Computed values

Q: What does r2SCAN+rVV10 give for a single adsorbed platinum atom on (0001)-oriented ruthenium strained 3% in biaxial tension?
A: The minimum adatom–Ru distance at the TS of the lowest-barrier hop is 2.55 Å, the transition-state height above the clean surface's topmost atom, for the lowest-barrier hop is 2.03 Å, the Bader charge at the saddle point of the lowest-barrier hop is -0.42 e and the magnitude of the adatom's Hirshfeld spin moment at the transition state of the lowest-barrier hop is 0.00 μ_B.